DFT results

Crystal & Space group & System & Theory & Remark & Result \\
\hline
cubic PbTiO$_3$ & - & started as Pm-3m & MACE-MPA-0 (machine-learned potential) & - & ΔE (vs. P4mm phase) 47.41 meV/atom \\
NaSnP & No. 186 & - & HSEsol & - & calculated E$_g$^dir 1.882 eV \\
Zn4ZrN2As2 & P4/mmm & - & MACE-MPA-0 (machine-learned potential) & doubtful: the cell is unstable against strain in DFT & elastic stiffness coefficient c$_{44}$ 37.78 GPa \\
Pb$_2$HfTiO$_6$ & No. 38 & - & GGA-PBE & - & calculated band gap 2.3 eV \\